| Formula | System | Functional | Minimum Pt-Ru distance from the solute [Å] | Bader charge of the Pt solute [e] | Voronoi volume of the Pt solute [Å³] |
|---|---|---|---|---|---|
| Pt-doped (101̄2)[12̄10] symmetric tilt GB in hcp Ru | most stable site, one solute atom per 0.69 nm² | r2SCAN | 2.60 | -0.54 | 15.2 |